crystal  space group  theory  remark  net moment [μB per atom]
MgHf₄Ti₇N₁₂  P2/m  r²SCAN  -  0.00
CaSn2Te4  R-3m  r2SCAN+rVV10  -  0.00
hafnium vanadate  Pmmn  r2SCAN+U  -  0.00
CaMgS2  P3m1  r2SCAN+rVV10  -  0.00
Ta₄Ru₂Rh₇Pt₇  P4/mmm  r²SCAN  -  0.00
Ba₂TmCu₃O₆  P4/mmm  r²SCAN  4f moments left out  0.00
La₁₂Ru₃₆Si₂₃C  P6̄m2  r²SCAN  -  0.00
CuZnF₅  P2₁/c  r2SCAN+U  -  0.00